Computed values

strained cells' stresses (r2SCAN) predicts that Ga₂Ag₂TeS₃ in C2 (temperature: 600, bands: hse06, carriers: holes, doping: 19) has a longitudinal modulus, as AMSET was given it of 83 GPa.